Calculated properties

crystal  symmetry  case  theory  remark  result
ditungsten boride  I4/mcm  -  DFT (LDA)  -  density of states within about 0.2 eV of the Fermi energy 0.590 states/eV per atom
Mn2Ga2Si  P-3m1  -3% equibiaxial strain in (0001), other strain components zero  DFT-PBEsol  -  density of states within about 0.2 eV of the Fermi energy 0.660 states/eV per atom; spin polarization ratio near the Fermi energy 14.00 %; largest on-site spin moment 1.599 μ_B; MCA energy (positive for easy-axis anisotropy) 0.125 meV atom⁻¹; magnetocrystalline anisotropy constant K (K > 0 for an easy axis) 1.540 MJ/m³; orbital moment m_orb of the most strongly magnetic element 0.023 μ_B
Sc6CN2  C2/m  -  DFT-PBEsol  -  density of states within about 0.2 eV of the Fermi energy 0.654 states/eV per atom; Voigt–Reuss–Hill shear modulus 60.37 GPa; Young's modulus E in the Hill approximation 150.8 GPa; isotropic Poisson ratio (VRH) 0.249; longitudinal sound velocity vl (polycrystalline) 7.117 km s⁻¹; transverse acoustic velocity vT in polycrystalline form 4.115 km s⁻¹
TiW2Mn  P4/nmm  biaxial ε∥ = +2.4%, (001) plane  DFT-PBEsol  -  density of states within about 0.2 eV of the Fermi energy 0.566 states/eV per atom; energy relative to the unstrained structure 22.48 meV atom⁻¹; direction-averaged in-plane stress σip (positive for tension) 10.34 GPa
Pb2CrWO6  Fm-3m  -  DFT-PBEsol  -  density of states within about 0.2 eV of the Fermi energy 0.201 states/eV per atom; spin polarization ratio near the Fermi energy -93.53 %; largest on-site spin moment 2.300 μ_B
Ti2Al2C3  C2/m  on the lattice of Hf2Al2C3  OFR2  -  density of states within about 0.2 eV of the Fermi energy 0.492 states/eV per atom
Na2HfTaO6  P4/mmm  -  LDA (VWN)  -  density of states within about 0.2 eV of the Fermi energy 0.552 states/eV per atom
tantalum(IV) sulfide  -  2D sheet  DFT (r2SCAN)  -  density of states within about 0.2 eV of the Fermi energy 0.767 states/eV per atom
YIr3Si2  P6/mmm  -  DFT-PBEsol  -  density of states within about 0.2 eV of the Fermi energy 0.314 states/eV per atom
Nb2PtCo3  R-3m  +2% uniaxial deformation along [1-100]  DFT (r2SCAN)  -  density of states within about 0.2 eV of the Fermi energy 1.420 states/eV per atom; energy relative to the unstrained structure 5.119 meV atom⁻¹; σ_uniaxial (tensile > 0) 6.046 GPa
Mn2RuAuSb2  P-4m2  +2% uniaxial deformation along [110]  DFT (r2SCAN)  -  density of states within about 0.2 eV of the Fermi energy 0.527 states/eV per atom; spin polarization ratio near the Fermi energy 17.33 %; largest on-site spin moment 4.062 μ_B; energy relative to the unstrained structure 1.464 meV atom⁻¹; σ_uniaxial (tensile > 0) 1.198 GPa
Ti2BAs  Cmcm  -  DFT-PBEsol  -  density of states within about 0.2 eV of the Fermi energy 0.504 states/eV per atom; Voigt–Reuss–Hill shear modulus 104.7 GPa; Young's modulus E in the Hill approximation 249.0 GPa; isotropic Poisson ratio (VRH) 0.190; longitudinal sound velocity vl (polycrystalline) 6.949 km s⁻¹; transverse acoustic velocity vT in polycrystalline form 4.301 km s⁻¹
Fe3Pd3Mn2  Pmmm  biaxial ε∥ = -0.8%, (001) plane  DFT-PBEsol  not the ground state  density of states within about 0.2 eV of the Fermi energy 1.024 states/eV per atom; spin polarization ratio near the Fermi energy -50.06 %; largest on-site spin moment 3.461 μ_B; energy relative to the unstrained structure 1.075 meV atom⁻¹; direction-averaged in-plane stress σip (positive for tension) -1.860 GPa
CoPd7  Fm-3m  -  r2SCAN+rVV10  -  density of states within about 0.2 eV of the Fermi energy 0.944 states/eV per atom; spin polarization ratio near the Fermi energy -51.37 %; largest on-site spin moment 2.369 μ_B
In5PSb4  Cmmm  external pressure of 3 GPa  DFT-PBEsol  -  density of states within about 0.2 eV of the Fermi energy 0.470 states/eV per atom
L12 VRh3  -  +2.4% equibiaxial strain in (111), other strain components zero  TM  -  density of states within about 0.2 eV of the Fermi energy 0.621 states/eV per atom; ⟨vF⟩ 4.585 10⁵ m/s; energy relative to the unstrained structure 30.43 meV atom⁻¹; direction-averaged in-plane stress σip (positive for tension) 14.74 GPa
LaOs2Ge2  I4/mmm  fixed PuOs2Ge2 cell  hybrid DFT (HSE06)  -  density of states within about 0.2 eV of the Fermi energy 0.359 states/eV per atom
ScTiFe2C  P4/mmm  -  PBEsol+SOC  -  density of states within about 0.2 eV of the Fermi energy 1.283 states/eV per atom
Rh5Al3  Cmmm  -  DFT (r2SCAN)  -  density of states within about 0.2 eV of the Fermi energy 0.534 states/eV per atom
Nb5Cd2  I4/mmm  -  WC  -  density of states within about 0.2 eV of the Fermi energy 0.853 states/eV per atom
PtSe  R-3m  -  hybrid DFT (HSE06)  -  density of states within about 0.2 eV of the Fermi energy 0.412 states/eV per atom; ⟨vF⟩ 7.998 10⁵ m/s
Hg3GeS2Se2  Cmmm  -  DFT (LDA)  -  density of states within about 0.2 eV of the Fermi energy 0.295 states/eV per atom
AuPd2AgSn2  P3m1  fixed AuPd2NiSn2 cell  DFT-PBEsol  -  density of states within about 0.2 eV of the Fermi energy 0.290 states/eV per atom
ZrCuAl  Imma  -  DFT (r2SCAN)  doubtful  density of states within about 0.2 eV of the Fermi energy 0.514 states/eV per atom; largest on-site spin moment 0.722 μ_B